Formula & Symmetry & System & Theory & Remark & ΔEf [eV] \\
\hline
ordered Hf0.25Zr0.75O2 & Pmm2 & neutral oxygen-site vacancy (site 2 of 6), 24-atom supercell, referenced to the pure elements & DFT-PBE & doubtful: it includes the strain energy of another functional's geometry & 5.69 \\
TaC & P6_3mc & neutral tantalum-site vacancy (site 2 of 2), Ta-rich limit, 32-atom supercell & PW91 & doubtful: it includes the strain energy of another functional's geometry & 3.92 \\
Zn2GeSiN4 & Pc & neutral germanium-on-zinc antisite (site 2 of 2), 32-atom supercell, referenced to the pure elements & DFT-PBEsol & - & 2.92 \\
SiC & I-4m2 & neutral carbon-site vacancy, (001) biaxial strain ε = -1.2%, 32-atom cell, Si-rich limit & DFT-r2SCAN & doubtful: it includes the strain energy of another functional's geometry & 3.97 \\
Ge5Si & Cm & neutral germanium-site vacancy (next to 2 Ge and 2 Si), Si-rich limit, 30-atom supercell & DFT-r2SCAN & doubtful: it includes the strain energy of another functional's geometry & 3.81 \\
Hf4SnGeSi2O16 & P-4m2 & neutral oxygen-site vacancy (site 1 of 4), 24-atom supercell, referenced to the pure elements & DFT-PBE & doubtful & 5.54 \\
ordered Ta0.25Nb0.75Se2 & P3m1 & neutral tantalum self-interstitial, 36-atom supercell, referenced to the pure elements & DFT (LDA) & doubtful: it includes the strain energy of another functional's geometry & -1.22 \\
ordered BeSe0.75S0.25 & P-43m & neutral beryllium-site vacancy, 64-atom supercell, referenced to the pure elements & DFT (LDA) & doubtful: it includes the strain energy of another functional's geometry & 3.88 \\